[DFT (r2SCAN)] BaAg4In2 [I4/mcm]: elastic constant C11 = 93.2 GPa, elastic constant C12 = 44.3 GPa, elastic constant C13 = 40.2 GPa, elastic constant C33 = 135 GPa, elastic constant C44 = 16.7 GPa, elastic constant C66 = 9.8 GPa
[DFT (r2SCAN)] Y3IrO7 [P2_1/m]: average spin moment per Ir atom including induced moments = 2 μB
[DFT (r2SCAN)] Ir2NiGa [Fm-3m]: Ga 4p orbital occupancy per atom = 2.4, mean energy of the filled gallium 4p states measured from the Fermi level = -4.90 eV
[DFT (r2SCAN)] SrAg3As2 [C2/m]: imaginary part of the interband dielectric function at 3 eV = 14, imaginary part of the interband dielectric function at 5 eV = 7.7